crystal & case & method & remark & result \\
\hline
a-SiO$_{2}$ with a surface OH coverage of 4.1 per nm² & TaCl5 adsorbed, 1.45 nm² cell & r2SCAN+rVV10 & one patch of a glass that a learned potential made; the slab has a lower form & μ$_{cell}$(after adsorption) − μ$_{cell}$(before adsorption), positive for the positive end outward -0.34 e Å; zero-point energy (ZPE) contribution to the adsorption energy 0.01 eV; harmonic-limit adsorption entropy at 250 °C, 1 bar -188 J/(mol K) \\
amorphous Si$_{3}$N$_{4}$ surface with 4.3 NH$_{2}$ nm⁻² and 4.3 NH nm⁻² & MoCl5 adsorbed, 1.16 nm² cell & r2SCAN+rVV10 & includes a surface proton's move; one patch of a glass that a learned potential made; the slab has a lower form & μ$_{cell}$(after adsorption) − μ$_{cell}$(before adsorption), positive for the positive end outward -1.45 e Å; zero-point energy (ZPE) contribution to the adsorption energy 0.08 eV; harmonic-limit adsorption entropy at 250 °C, 1 bar -201 J/(mol K) \\
amorphous Al2O3 with 7.2 OH per nm² & 2,2,6,6-tetramethyl-3,5-heptanedione (enol) adsorbed, 2.22 nm² cell & r2SCAN+rVV10 & one patch of a glass that a learned potential made; the slab has a lower form & μ$_{cell}$(after adsorption) − μ$_{cell}$(before adsorption), positive for the positive end outward 0.74 e Å; zero-point energy (ZPE) contribution to the adsorption energy 0.06 eV; harmonic-limit adsorption entropy at 250 °C, 1 bar -207 J/(mol K) \\
pristine W(110) & 1,2-ethanedithiol adsorbed, 1.13 nm² cell & r2SCAN+rVV10 & - & μ$_{cell}$(after adsorption) − μ$_{cell}$(before adsorption), positive for the positive end outward 0.93 e Å; work-function shift on adsorption -1.50 eV; zero-point energy (ZPE) contribution to the adsorption energy 0.06 eV; harmonic-limit adsorption entropy at 250 °C, 1 bar -217 J/(mol K) \\
a-HfO$_{2}$ with a surface OH coverage of 6.7 per nm² & H2O adsorbed on a full inhibitor layer of hexamethyldisilazane (bound by SiMe3(NHSiMe3) + H* → SiC3H9* + SiC3H11N; 2.5 per nm²), 1.19 nm² cell & r2SCAN+rVV10 & one patch of a glass that a learned potential made & μ$_{cell}$(after adsorption) − μ$_{cell}$(before adsorption), positive for the positive end outward -0.02 e Å; zero-point energy (ZPE) contribution to the adsorption energy 0.11 eV; harmonic-limit adsorption entropy at 250 °C, 1 bar -153 J/(mol K) \\
hydroxylated m-ZrO$_{2}$($\bar{1}$11), bridging OH coverage 4.5 nm⁻² & H2 adsorbed on a full inhibitor layer of 3-hexyne (bound by hexyne + H* → C6H11*; 3.0 per nm²), 1.33 nm² cell & r2SCAN+rVV10 & - & μ$_{cell}$(after adsorption) − μ$_{cell}$(before adsorption), positive for the positive end outward 0.03 e Å; zero-point energy (ZPE) contribution to the adsorption energy 0.12 eV; harmonic-limit adsorption entropy at 250 °C, 1 bar -106 J/(mol K) \\
Cl-passivated Si(100)-2×1 with each dimer atom bonded to one Cl & BCl3 adsorbed, 1.18 nm² cell & r2SCAN+rVV10 & - & μ$_{cell}$(after adsorption) − μ$_{cell}$(before adsorption), positive for the positive end outward -0.03 e Å; zero-point energy (ZPE) contribution to the adsorption energy 0.01 eV; harmonic-limit adsorption entropy at 250 °C, 1 bar -138 J/(mol K) \\
bare Ru(0001) & H2O adsorbed on a full inhibitor layer of bis(dimethylamino)dimethylsilane (bound by SiMe2(NMe2)2 → SiC6H17N2* + ½ H2; 1.9 per nm²), 1.57 nm² cell & r2SCAN+rVV10 & the reference surface relaxed to a lower form & μ$_{cell}$(after adsorption) − μ$_{cell}$(before adsorption), positive for the positive end outward -0.13 e Å; work-function shift on adsorption 0.15 eV; zero-point energy (ZPE) contribution to the adsorption energy 0.05 eV; harmonic-limit adsorption entropy at 250 °C, 1 bar -123 J/(mol K) \\
pristine Cu(111) & aniline adsorbed, 0.88 nm² cell & r2SCAN+rVV10 & - & μ$_{cell}$(after adsorption) − μ$_{cell}$(before adsorption), positive for the positive end outward 0.61 e Å; work-function shift on adsorption -1.25 eV; zero-point energy (ZPE) contribution to the adsorption energy 0.03 eV; harmonic-limit adsorption entropy at 250 °C, 1 bar -172 J/(mol K) \\
NH$_{2}$/NH$_{3}$-terminated AlN(0001), with NH$_{2}$ on 3/4 and NH$_{3}$ on 1/4 of the topmost Al atoms & acetic acid adsorbed, 1.00 nm² cell & r2SCAN+rVV10 & the polar slab has an unscreened field & μ$_{cell}$(after adsorption) − μ$_{cell}$(before adsorption), positive for the positive end outward -0.17 e Å; zero-point energy (ZPE) contribution to the adsorption energy 0.01 eV; harmonic-limit adsorption entropy at 250 °C, 1 bar -160 J/(mol K) \\